Relaxed structures from a DFT study of the aqueous cleavage of the Ga-N bond of [Ga(OH)3-NH2]⁻ (a cluster model of GaN in an alkali) by HF with H3O⁺; 3 further explicit waters, its parts already together

They can include metastable forms and fragments. Learned potentials proposed many of the starting structures.

An intermediate (1 F, 1 Ga, 15 H, 1 N and 7 O atoms, singlet), relaxed in B3LYP-D4 in a continuum of water:
25
pbc="F F F"
O -1.351 0.389 0.727
Ga -1.23 -0.048 -1.085
O -1.098 -2.161 -0.618
O 0.41 -0.202 -1.965
N -1.437 1.931 -1.666
F -2.791 -0.515 -1.958
O 0.013 -2.004 1.792
O 0.319 2.417 1.24
O 2.536 -1.095 1.452
O 2.188 0.983 -0.258
H 0.001 -2.719 2.445
H 0.964 -1.726 1.698
H 0.694 -1.127 -2.002
H -1.485 2.025 -2.684
H -0.651 2.503 -1.346
H -1.98 -2.564 -0.564
H 2.455 -0.338 0.809
H -2.289 2.353 -1.285
H -1.058 -0.348 1.291
H -0.689 -2.267 0.287
H -0.339 1.673 1.121
H 3.126 -1.732 1.021
H 1.602 1.562 0.282
H 0.515 2.436 2.188
H 1.574 0.573 -0.923
